Simulation summary

mTASK predicts that Y2CBr2 [R-3m] has a calculated largest energy gap near the Fermi level of 1.838 eV and a calculated energy gap between occupied and unoccupied states of 1.838 eV. r2SCAN meta-GGA predicts that alpha-WNbLiO6 has a calculated largest energy gap near the Fermi level of 2.853 eV and a calculated energy gap between occupied and unoccupied states of 2.853 eV.